Calculated properties

Formula & Space group & Case & Functional & Thermopower at 600 K for a doping level of 1e+18 cm⁻³ [uV/K] & Thermopower at 600 K for a doping level of 1e+19 cm⁻³ [uV/K] & Thermopower at 600 K for a doping level of 1e+20 cm⁻³ [uV/K] & Thermopower at 600 K for a doping level of 1e+21 cm⁻³ [uV/K] \\
\hline
AgIn$_{2}$AsS$_{2}$ & I$\bar{4}$m2 & p-type conduction & HSE06+SOC & 618 & 421 & 235 & 94 \\